transition-state theory on HSE06-D3(BJ)//r2SCAN+rVV10 run on amorphous SiO2 with 4.1 OH per nm², pentakis(dimethylamido)tantalum adsorbed on a full inhibitor layer of acetic acid (bound by AcOH + OH* → C2H3O2* + H2O; 3.4 per nm²), 1.45 nm² cell, gas at 10 Pa (remark: not checked against measurements; one patch of a glass that a learned potential made; the slab has a lower form; with estimated vibrations) finished: lg θeq for molecular adsorption at 250 °C, with no reactions considered = -12.8